Calculated properties

Q: What does r²SCAN+rVV10 give for an atomically thin sheet of Sb2SnTe4 (R-3m) (2 layers)?
A: The E_vac − E_CBM is 4.28 eV.